DFT results

[r2SCAN] Cu (No. 225), brittle cleavage along a (100) sheet of Ag solutes occupying Cu lattice sites, Ag areal density 3.92 nm⁻², i.e. 1 per 4 in-plane primitive cells, uncharged cell, interlayer spacing 1.79 Å at the cut: traction (at a rigid opening of 2.2 Å) = 4.30 GPa